Crystal	Space group	Case	Functional	Remark	Result
In₃Al₅N₇P	P3m1, no. 156	neutral point defect Vac_Al (site 5 of 5), 48-atom cell	PBEsol	-	mean density of states in a window of roughly ±0.4 eV centred on EF 0.086 states/eV per atom
HfPt₆Ag	P4/mmm, no. 123	neutral point defect Vac_Hf, 32-atom cell	r²SCAN	-	mean density of states in a window of roughly ±0.4 eV centred on EF 0.820 states/eV per atom
L12 TaRh₃	Pm-3m, no. 221	vanadium substituting for Rh, 1 in 24	SevenNet-0 (machine-learned potential)	-	substitutional energy 0.3 eV
ordered In₀.₇₅Ga₀.₂₅P₀.₇₅As₀.₂₅	P3m1, no. 156	neutral point defect Vac_P (next to 4 In), 32-atom cell	HSE06	doubtful	net spin magnetisation per cell 0.500 Bohr magnetons; maximum spin magnetic moment on a single atom 0.057 Bohr magnetons